First-principles data

Calculations on Pb2ZnS3 (I4/mmm, #139) with PBE0-1/3+SOC yield a computed band-gap energy of 1.97 eV. Calculations on Ge3Bi6SbAs2 (C2/m, #12) with DFT (PBEsol) yield a cell volume per atom of 26.8 Å3/atom. Calculations on Ba2LaSbO6 (P4/mmm, #123) (cell parameters taken from Ba2TlSbO6) with TPSS yield a D(E) averaged from about 0.2 eV below to about 0.2 eV above E_F of 0.179 states/eV per atom. With DFT-LDA, we obtain for AlPSnS (P3m1, #156) a shear modulus (VRH average) of 23.59 GPa, a polycrystalline Young's modulus (Hill) of 58.38 GPa, a C11 of 112.5 GPa, a C12 of 28.66 GPa and a C13 of 22.55 GPa. With PET-MAD-S 1.6 (machine-learned potential), we obtain for Zr4RuAlC2 (P-6m2) (remark: without LO-TO splitting) an ω_max(Γ) of 525 cm-1. Calculations on C4Cl3CoO4Ge (R3, #146) (under an applied pressure of 1 GPa) with r²SCAN+D3(BJ) yield a unit-cell parameter a of 9.576 angstrom, a c-axis length of 8.664 angstrom, a density of 2.534 g/cm^3, an average nearest-neighbour interatomic distance of 1.499 angstrom, a d_min(Cl–first shell) of 2.156 angstrom and a maximum first-shell Cl–neighbour separation r_max of 2.156 angstrom. Calculations on YPt4Ag (F-43m, #216) (cell parameters taken from CaPt4Ag) with HISS yield a computed band-gap energy of 0.00 eV. Calculations on Ba2TiSnS6 (P4mm, #99) (-2.4% equibiaxial strain in (001)) with r2SCAN meta-GGA yield a D(E) averaged from about 0.2 eV below to about 0.2 eV above E_F of 0.200 states/eV per atom, a strain energy of 9.373 meV per atom and a mean biaxial stress (tension positive) of -2.428 GPa.